Simulation summary

Formula; Space group; Functional; E_f [eV per atom]
TiZn6O8; Fm-3m, cubic; r2SCAN meta-GGA; -1.87